{"compound": "non-crystalline SiO₂ with 4.1 surface OH groups per square nanometer", "system": "H2O adsorbed on a full inhibitor layer of trimethoxy(propyl)silane (bound by Si(nPr)(OMe)3 + H* → SiC5H13O2* + CH4O; 2.8 per nm²), 10 Pa gas pressure, 1.45 nm² cell", "method": "transition-state theory on ωB97M-V//r²SCAN+rVV10", "remark": "r2SCAN+rVV10 missed its lab check on layers' densities and losses; one patch of a glass that a learned potential made; the slab has a lower form", "log10 θ_mol,eq (fractional, non-reactive) at 250 °C": -8.3}